Computed values

We ran r²SCAN on a Ga atom (neighbours O at 1.82 and 1.83 Å; H at 1.72 Å; nearest metal In at 3.02 Å; 1.72 Å from the defect) with the most spin in its sphere at an O vacancy holding one H (charge 0; as H on metal; the missing O was bonded to 3 In; nearest metals Ga at 2.0 Å, In at 2.3 Å, In at 2.3 Å, In at 2.6 Å and In at 3.7 Å) in a-InGaZnO (In:Ga:Zn = 4:1:1) (remark: not checked against measurements; a learned potential made the glass; the structure isn't a minimum in HSE06; it may ionize in a larger cell; this method's Ga and In couplings were 30 to 70% too small in two measured radicals; the isotropic part lacks core polarization; this form is never the stable one in HSE06) and found that its A_iso(⁶⁹Ga) is 2039 MHz, its principal value of A(⁶⁹Ga) with the smallest magnitude is 1964 MHz, its intermediate-magnitude principal component of the gallium-69 hyperfine interaction is 1970 MHz and its ⁶⁹Ga hyperfine coupling Azz (largest-magnitude principal value) is 2183 MHz.
We ran r²SCAN on a Ga atom (neighbours O at 1.84, 1.84, 1.85 and 1.85 Å; nearest metal Zn at 2.89 Å; 4.41 Å from the defect) at an O vacancy holding one H (charge 0; as H on metal; the missing O was bonded to 1 Ga and 3 Zn; nearest metals Zn at 1.7 Å, Zn at 2.0 Å, Ga at 2.2 Å, Zn at 2.7 Å and Zn at 3.0 Å) in amorphous Ga-Zn oxide (Ga:Zn = 1:1) (remark: not checked against measurements; a learned potential made the glass; it may ionize in a larger cell; this method's Ga and In couplings were 30 to 70% too small in two measured radicals; the isotropic part lacks core polarization; this form is never the stable one in HSE06) and found that its A_iso(⁶⁹Ga) is 70.8 MHz, its principal value of A(⁶⁹Ga) with the smallest magnitude is 68.7 MHz, its intermediate-magnitude principal component of the gallium-69 hyperfine interaction is 69.4 MHz and its ⁶⁹Ga hyperfine coupling Azz (largest-magnitude principal value) is 74.2 MHz.
We ran r²SCAN on a Ga atom (neighbours O at 1.83, 1.84 and 1.91 Å; H at 1.58 Å; nearest metal Ga at 3.04 Å; 1.58 Å from the defect) at an O vacancy with one H 3.4 Å away (charge 0; as H on metal; the missing O was bonded to 3 Ga; the metals nearest to the vacant site are Ga at 2.2 Å, Ga at 2.4 Å, Ga at 2.6 Å, Ga at 3.1 Å and Ga at 3.3 Å) in a-Ga₂O₃ (remark: not checked against measurements; a learned potential made the glass; this method's Ga and In couplings were 30 to 70% too small in two measured radicals; the isotropic part lacks core polarization; this form is never the stable one in HSE06) and found that its A_iso(⁶⁹Ga) is 11.0 MHz, its principal value of A(⁶⁹Ga) with the smallest magnitude is 5.5 MHz, its intermediate-magnitude principal component of the gallium-69 hyperfine interaction is 5.6 MHz and its ⁶⁹Ga hyperfine coupling Azz (largest-magnitude principal value) is 22.0 MHz.
When the metal with the most spin at an O vacancy holding one H (charge 0; with one electron trapped on metals) in amorphous In-Ga-Zn oxide (In:Ga:Zn = 1:3:6) is calculated with r²SCAN (remark: not checked against measurements; a learned potential made the glass; this method's Ga and In couplings were 30 to 70% too small in two measured radicals; the isotropic part lacks core polarization; such forms are almost never the stable ones; some sites may ionize in a larger cell), the A_iso(⁶⁹Ga), averaged over 16 sites where that is Ga is 1909 MHz, the isotropic ⁶⁹Ga hyperfine coupling, lowest of 16 sites where that is Ga is 1009 MHz, the max. A_iso(⁶⁹Ga) of 16 sites where that is Ga is 3758 MHz, the variation (1σ) of the isotropic hyperfine coupling constant of the ⁶⁹Ga nucleus over 16 sites where that metal is Ga is 737 MHz, the isotropic ⁶⁹Ga hyperfine coupling (mean over the 13 sites where it's bonded to 3 O) is 1982 MHz and the isotropic ⁶⁹Ga hyperfine coupling (mean over the 3 sites where it's bonded to 3 O and 1 H) is 1596 MHz.
We ran r²SCAN on a Ga atom (neighbours O at 1.87, 1.87, 2.07 and 2.12 Å; nearest metal Ga at 2.97 Å; 3.71 Å from the defect) with the most spin in its sphere at an O vacancy holding one H (charge 0; as H on metal; the missing O was bonded to 1 In and 2 Ga; nearest metals Ga at 1.8 Å, Ga at 2.2 Å, In at 2.2 Å, Ga at 2.9 Å and Ga at 3.3 Å) in indium gallium oxide (amorphous, 1 In per 5 Ga) (remark: not checked against measurements; a learned potential made the glass; it may ionize in a larger cell; this method's Ga and In couplings were 30 to 70% too small in two measured radicals; the isotropic part lacks core polarization; this form is never the stable one in HSE06) and found that its A_iso(⁶⁹Ga) is 2878 MHz, its principal value of A(⁶⁹Ga) with the smallest magnitude is 2809 MHz, its intermediate-magnitude principal component of the gallium-69 hyperfine interaction is 2813 MHz and its ⁶⁹Ga hyperfine coupling Azz (largest-magnitude principal value) is 3011 MHz.
We ran LAK on r²SCAN geometries on a Ga atom (neighbours O at 1.87, 1.91 and 1.94 Å; nearest metal Zn at 2.85 Å; 3.33 Å from the defect) with the most spin in its sphere at an O vacancy holding one H (charge 0; as H on metal; the missing O was bonded to 2 Ga and 2 Zn; nearest metals Zn at 1.9 Å, Ga at 2.0 Å, Zn at 2.4 Å, Ga at 2.4 Å and Zn at 3.4 Å) in gallium zinc oxide (amorphous, 2 Ga per 1 Zn) (remark: not checked against measurements; a learned potential made the glass; it may ionize in a larger cell; the isotropic part lacks core polarization; this form is never the stable one in HSE06) and found that its A_iso(⁶⁹Ga) is 2944 MHz, its principal value of A(⁶⁹Ga) with the smallest magnitude is 2884 MHz, its intermediate-magnitude principal component of the gallium-69 hyperfine interaction is 2886 MHz and its ⁶⁹Ga hyperfine coupling Azz (largest-magnitude principal value) is 3060 MHz.
When a Ga atom (neighbours O at 1.81, 1.89 and 1.90 Å; H at 1.61 Å; nearest metal In at 3.02 Å; 1.61 Å from the defect) at an O vacancy holding one H (charge 0; as H on metal; the missing O was bonded to 2 In and 2 Ga; nearest metals In at 1.8 Å, Ga at 2.1 Å, In at 2.5 Å, Ga at 2.9 Å and In at 3.0 Å) in indium gallium oxide (amorphous, 2 In per 1 Ga) is calculated with HSE06 on r²SCAN geometries (remark: not checked against measurements; a learned potential made the glass; it may ionize in a larger cell; this method's Ga and In couplings were 30 to 70% too small in two measured radicals; the isotropic part lacks core polarization; this form is never the stable one in HSE06), the A_iso(⁶⁹Ga) is 331 MHz, the principal value of A(⁶⁹Ga) with the smallest magnitude is 311 MHz, the intermediate-magnitude principal component of the gallium-69 hyperfine interaction is 312 MHz and the ⁶⁹Ga hyperfine coupling Azz (largest-magnitude principal value) is 370 MHz.
We ran HSE06 on r²SCAN geometries on a Ga atom (neighbours O at 1.85, 1.88, 1.98 and 2.16 Å; H at 1.62 Å; nearest metal Ga at 2.83 Å; 1.62 Å from the defect) at an O vacancy holding one H (charge 0; as H on metal; the missing O was bonded to 3 Ga and 1 Zn; nearest metals Ga at 1.6 Å, Ga at 1.9 Å, Ga at 2.0 Å, Zn at 2.6 Å and Ga at 3.5 Å) in gallium zinc oxide (amorphous, 5 Ga per 1 Zn) (remark: not checked against measurements; a learned potential made the glass; this method's Ga and In couplings were 30 to 70% too small in two measured radicals; the isotropic part lacks core polarization; this form is never the stable one in HSE06) and found that its A_iso(⁶⁹Ga) is 423 MHz, its principal value of A(⁶⁹Ga) with the smallest magnitude is 403 MHz, its intermediate-magnitude principal component of the gallium-69 hyperfine interaction is 403 MHz and its ⁶⁹Ga hyperfine coupling Azz (largest-magnitude principal value) is 464 MHz.